{"formula": "reaction Si(CH3)(N(CH3)2)* → N(CH3)2* + SiCH3* on Mo(110)", "xc": "rev-vdW-DF2", "remark": "not checked against measurements", "reaction energy relative to isolated adsorbed species, without coadsorbate interactions [eV]": -0.54}
{"formula": "reaction CH2CHCHCO* + O* → CHCHCHCO* + OH* on the Ru(0001) surface", "xc": "r2SCAN+rVV10//rev-vdW-DF2", "remark": "not checked against measurements", "reaction energy relative to isolated adsorbed species, without coadsorbate interactions [eV]": 0.37}